Computed values

Formula  Symmetry  System  Theory  Remark  Volume [Å³ per atom]
CrCuCl3Br  P1, no. 1  -  PET-OMat-S (machine-learned potential)  not the ground state  28.7
YPtAlGe (yttrium platinum aluminum germanide)  Cmcm, no. 63  -4.5% biaxial strain in the (001) plane  PET-OMAD-S (machine-learned potential)  -  18.2
intermetallic Ag2AuGa4  C2/m, no. 12  -  r2SCAN  -  18.3
TiPd4Ge3 (titanium palladium germanide)  I4/mmm, no. 139  -  BEEF-vdW  -  16.1